Calculated properties

compound; system; functional; remark; energy of the switched state referenced to the as-built state, dopants staying on the same sites [meV per formula unit]; spontaneous polarization Ps (half the switched charge along c) [μC cm⁻²]
orthorhombic Pca2_1 ZrO2:Sc (6.25% of cation sites) with compensating vacancies on 1.56% and additional uncompensated vacancies on 3.12% of the O sites; all stresses relaxed to zero, one SQS model Zr30Sc2O61, homogeneous (not domain-wall) switching with polar and spacer layers swapped; DFT (PBEsol); not checked against measurements; 17.0; 53.6
polar orthorhombic (Pca21) Hf0.5Zr0.5O2 with Ca on 6.25% of the cation sites and Ta on 12.5% of the cation sites; stress-free, one quasi-random Hf13Zr13Ta4Ca2O64 cell, uniform polarization reversal through the tetragonal structure; r2SCAN meta-GGA; "not checked against measurements; the tetragonal structure is distorted"; -14.7; 50.6
Pca2₁ ZrO2 with 6.25% Ce on the cation sites; (001) film with εxx = εyy = +3% in the film plane, one Zr30Ce2O64 SQS supercell, all polar units switched together via the tetragonal phase; DFT (PBEsol); "not checked against measurements; the tetragonal structure is no minimum here, so the path may pass by others"; 2.5; 38.9